DFT results

[PBE0-D3(BJ)] gaseous Y(iBu)Cl2: dipole moment = 4.17 D, HOMO energy = -6.75 eV, theoretical HOMO-LUMO gap = 4.84 eV, zero-point energy = 318.8 kJ/mol, standard entropy at 298 K = 441 J/(mol K), harmonic wavenumber of the strongest infrared band = 358 cm-1
[ωB97M-V without VV10//ωB97X-D3(BJ)] gaseous AlMe(Me-amd), name: (N,N'-dimethylacetamidinato)(methyl)aluminium: dipole moment = 4.05 D
[scalar-relativistic r²SCAN] an isolated pair of neutral Si and Sr atoms, lowest electronic state found, positive if the Sr end is positive: dipole moment (1.8 Å apart) = 7.37 D, dipole moment (2 Å apart) = 8.18 D, dipole moment (2.2 Å apart) = 6.01 D, dipole moment (2.4 Å apart) = 2.99 D, dipole moment (2.6 Å apart) = 3.69 D
[ωB97M-V without VV10//ωB97X-D3(BJ)] gaseous CrO2Br, name: bromodioxochromium: dipole moment = 1.13 D